Computed values

GeSb₂Te₄, neutral point defect V(Sb) (site 1 of 2) in a sheet, 28-atom supercell, elemental reference states by LAK (remark: doubtful: it includes the strain energy of another functional's geometry) => E_f 0.40 eV
MoSnS₄ (P6̄m2), neutral point defect V(S) (next to 3 Mo), 24-atom supercell, elemental reference states by DFT-LDA => E_f 4.17 eV
Rb₂O₆IBr (R3m), neutral point defect Iᵢ, 30-atom supercell, elemental reference states by DFT-LDA (remark: doubtful: it includes the strain energy of another functional's geometry) => E_f 0.82 eV
Al₅Ni₂ (P6₃/mmc), neutral point defect Cᵢ, Al-rich limit, 28-atom supercell by DFT (PBE) => E_f 1.56 eV